{"formula": "Zr2RuGa8", "sg": "P4/mmm", "case": "In substituting for Ga (site 2 of 3), 1 in 32", "xc": "HSE", "electronic density of states near the Fermi level (within about 0.4 eV) [states/eV per atom]": 0.317}
{"formula": "Mg3TiRh4", "sg": "No. 166", "case": "neutral Rh-on-Ti antisite, periodic cell with 32 atoms", "xc": "HSE", "electronic density of states near the Fermi level (within about 0.4 eV) [states/eV per atom]": 0.380}